Formula & Space group & Case & Theory & Remark & Result \\
\hline
the Σ33 (554)[1-10] symmetric tilt grain boundary in fcc Al & - & - & r²SCAN & - & shortest Al–Al interatomic distance 2.64 angstrom \\
Σ41 (540)[001] symmetric tilt grain boundary in CsCl-type IrAl & - & - & r²SCAN & a lower structure may exist & shortest Al–Al interatomic distance 2.51 angstrom; minimum Al-Ir distance 2.44 angstrom; shortest Ir–Ir interatomic distance 2.67 angstrom \\
Σ21 (541)[-111] symmetric tilt grain boundary in CsCl-type RhAl & - & - & r²SCAN & - & shortest Al–Al interatomic distance 2.69 angstrom; minimum Al-Rh distance 2.39 angstrom; shortest Rh–Rh interatomic distance 2.78 angstrom \\
RuAl & Pm-3m & under equibiaxial tensile strain in the (111) plane, relaxed along the normal & r²SCAN & run without spin, though a magnetic state lies lower at the highest stress; past the first instability in r2SCAN & shortest Al–Al bond length at peak stress among bonds present in the unstrained crystal 3.33 angstrom; d_max(Al–Al) at peak stress over the neighbour pairs of the undeformed lattice 3.33 angstrom \\